r2SCAN run on Mg3Rh3Ga2B (P-62m) finished: average QTAIM atomic volume of Mg = 5.2 Å3, average QTAIM atomic volume of Rh = 20.6 Å3, average QTAIM atomic volume of Ga = 20.2 Å3, average QTAIM atomic volume of B = 8.7 Å3